Computed values

* non-crystalline InGaZnO4 formed by cooling at 3 kelvin per picosecond, O atom (bonded to 3 In and 1 Zn; 3.29 Å from the defect) at an O vacancy holding two H (charge +2; as one H on metal and a hydroxyl; the missing O was bonded to 3 Ga; nearest metals Ga at 1.6 Å, Ga at 2.1 Å, Ga at 2.7 Å, Ga at 2.9 Å and In at 3.4 Å): r2SCAN meta-GGA (remark: not checked against measurements; a learned potential made the glass; includes a lasting rearrangement of the glass; without the cell's charged background, about 0.2 eV higher per unit of positive charge; with the core hole its sign may differ) initial-state O 1s binding-energy shift (relative to its element's mean in the defect-free film) -0.02 eV, initial-state O 1s binding-energy shift (relative to the same atom without the defect) 0.14 eV